Calculated properties

Ca1 In2 Y1 (P4/mmm, No. 123) | r2SCAN | formation energy -0.59 eV per atom
Mg1 Pt2 Ti2 (P4/mbm, No. 127) | r2SCAN | formation energy -0.83 eV per atom
ordered FeTe0.5Se1.5 (Pm, No. 6) | r2SCAN | formation energy -0.21 eV per atom
In1 Ru2 Sc1 (P4/mmm, No. 123) | r2SCAN | formation energy -0.35 eV per atom
Pt2 Rh1 Ru1 (R3m, No. 160) | r2SCAN | formation energy -0.01 eV per atom
Ag1 Cl6 Fe2 (C2, No. 5) | r2SCAN+U+rVV10 | formation energy -0.94 eV per atom
Ce1 I1 S1 (Pbca, No. 61) | r2SCAN+rVV10 | formation energy -2.09 eV per atom
Cu3 Pt1 Ti8 (P4/mmm, No. 123) | r2SCAN | formation energy -0.26 eV per atom